With r²SCAN, we obtain for monoclinic Hf3Co4Ge4 (C2/m) a unit-cell edge length a of 7.590 Å, a unit cell dimension b of 12.78 Å and a lattice parameter c of 3.792 Å. With r²SCAN, we obtain for neutral V(Hf) (site 2 of 2) in tetragonal Hf4ZrC5 (I4/mmm) (supercell size: 50 atoms) an electronic DOS in a window of about ±0.4 eV centered on the Fermi energy of 0.212 states/eV per atom. Calculations on a sheet of CuC4N2H4Cl2 (C2/m) (1 layer) with HSE06+D3 yield a net magnetization of 0.08 μB/atom. With PBE0, we obtain for Sb(Se) (site 3 of 3) in monoclinic Pb8S5Se3 (Cm) (doped with 16.7% antimony) (remark: doubtful: differences from other cells or methods may come from unequal k-meshes, smearings or other settings) a theoretical largest Eg near the Fermi energy of 0.685 eV.